| Compound | Symmetry | Method | V$_{zz}$ at the O nucleus [×10²¹ V/m²] | EFG asymmetry parameter η at the O site | Magnitude of e²qQ/h at the O site [MHz] | Highest pure quadrupole resonance frequency of oxygen [MHz] |
|---|---|---|---|---|---|---|
| Na$_{6}$WO$_{6}$ | R-3 | r²SCAN | 2.17 | 0.51 | 1.35 | 0.386 |